Simulation summary

We ran DFT-LDA on polar orthorhombic Hf0.25Zr0.75O2 (space group 29) with cation-site Al at 6.25% and compensating O vacancies on 1.56% of the O sublattice (mechanically free, single Zr23Hf7Al2O63 SQS, monodomain, long axis as 1, polarization as 3, sign of P taken from the fluorite reference) (remark: not checked against measurements) and found that its d31 is -3.0 pm/V, its d32 is -2.9 pm/V, its d15 is -6.0 pm/V and its d24 is 15.1 pm/V.
When a complex of F on the O site and Ti on the Hf site in ferroelectric orthorhombic HfO2 (charge -1, spin 1, on the O site with 3 Hf at a mean 2.10 Å, about C1 symmetry, nucleus: F with 1 Ti at 2.20 Å, 2 Hf at 2.20 to 2.23 Å and 1 O at 2.45 Å, part of the defect, 2.2 Å from the atom with the most spin) is calculated with HSE (remark: the electron may be partly the host's own; in a test radical the isotropic part was over 25% off the all-electron value), the isotropic part of the fluorine-19 hyperfine coupling is -3.26 MHz and the anisotropic ¹⁹F hyperfine constant b (A∥ = a + 2b) is -3.16 MHz.
When the reaction Mg(C5H5)2(g) → MgC5H5* + C5H5* (dissociative adsorption; MgC5H5 goes to the Ga atom and C5H5 to the As atom) at two top atoms that face each other across a trough (bare Ga and bare As) on GaAs(110) surface without adsorbates (1.35 nm² surface cell) is calculated with RPBE//r2SCAN+rVV10 (remark: not checked against measurements), the adsorption energy prior to reaction, negative for binding is 0.43 eV and the energy of reaction, from isolated reactants to product is 1.99 eV.
We ran RPBE on rescaled rev-vdW-DF2 geometries on Cl* on Si-terminated Mo3Si(110) (Cl at 1.5 at./nm², strongest binding site) (remark: the same calculation in rev-vdW-DF2 missed its lab check on pure metals) and found that its adsorption energy of Cl from gaseous HCl with release of ½ H2(g), negative for exothermic adsorption is -0.61 eV.
When a complex of a vacancy on the B sublattice and H at an interstitial site in c-BN (charge -1, spin 1/2, about Cs symmetry, nucleus: N with 3 B at 1.48 to 1.50 Å, 2.77 Å from the atom with the most spin, mean of 2 alike) is calculated with r2SCAN on HSE06 geometries, the ¹⁴N quadrupole coupling constant e²qQ/h is -2.30 MHz and the spin density integrated over the atom's Voronoi cell is 0.091 electrons.
When the gas-phase ligand exchange ScCp2Cl + Si2H6 → ScHCp2 + SiH3SiH2Cl is calculated with ωB97X-D3(BJ), the length of the reacting Sc–Cl bond in the first reactant is 2.37 angstrom, the MBO of the reacting Sc–Cl bond in reactant 1 is 1.00, the Hirshfeld charge of Sc in the first reactant is 0.44 e, the second reactant's reacting Si–H bond length is 1.49 angstrom, the Si-H Mayer BO (reacting bond, reactant 2) is 0.95 and the Hirshfeld charge q(Si) at the reaction centre of the second reactant is 0.2 e.
We ran r2SCAN with HSE06 band edges on C at an interstitial site in InAlP2 [P-4m2] (optimal growth conditions for doping, C at 0 eV on a chemical-potential scale where the pure element is 0) (remark: a lower state may be missing; the defect may not keep this charge in a larger cell; an unsure finite-size correction; not checked against measurements) and found that its defect formation energy of the +3 charge state for E_F at the valence band edge is 3.72 eV.
We ran r2SCAN+rVV10 on the band of the O-H stretch of hydrogen-bonded OH bonded to In and Si (one mode per cell) at the reacting site after the step In-O-H* + HfCl4 → In-O-HfCl3* + HCl (earlier: InMe3 binds at O-H and loses Me as CH4, then H2O replaces the grafted group's Me with OH, releasing CH4 (twice)) on α-cristobalite SiO2(101) slab bearing 4.9 single silanols (≡Si-OH) per square nanometer of surface (cell area 1.6 nm²) (remark: such values missed their lab check in r2SCAN+rVV10; the product may have lower forms; rough for a hydrogen-bonded group) and found that its Morse-corrected vibrational frequency is 2986 cm^-1.